First-principles data

At the WC level, L12 TiIr3 in Pm-3m, No. 221 shows a calculated band gap of 0.00 eV.